First-principles data

triclinic SiGe3S4Se4 (#1) | r2SCAN+D3(BJ) | maximum zone-centre vibrational frequency of the computational cell 532.1 cm^-1 | ΔE_mix vs. P21/c SiSSe and P21/c GeSSe 0.529 meV atom⁻¹
orthorhombic HgCd3O4 (#47), with the lattice vectors of MnCd3O4 | r2SCAN meta-GGA | maximum zone-centre vibrational frequency of the computational cell 472.5 cm^-1
orthorhombic CuGaC4P2N2 (#35) | PET-OMAD-S (machine-learned potential) | maximum zone-centre vibrational frequency of the computational cell 2240 cm^-1
monoclinic SrN3Cl (#11) | HSE06 hybrid DFT | maximum zone-centre vibrational frequency of the computational cell 2203 cm^-1
NbVS5 (P21/m) | r2SCAN+D3(BJ) | maximum zone-centre vibrational frequency of the computational cell 532.4 cm^-1 | ΔE_mix vs. P21/m V2S5 and P21/m Nb2S5 18.29 meV atom⁻¹
Cd2SbAsS4Br2 (Cm) | MACE-MPA-0 (machine-learned potential) | maximum zone-centre vibrational frequency of the computational cell 345.3 cm^-1
triclinic CaBr4 (#2) | DFT (PBEsol) | maximum zone-centre vibrational frequency of the computational cell 231.8 cm^-1
monoclinic Y4Pb7Ge (#8) | r2SCAN meta-GGA | maximum zone-centre vibrational frequency of the computational cell 155.6 cm^-1 | ΔE_mix vs. Cmcm YGe2 and Cmcm YPb2 42.09 meV atom⁻¹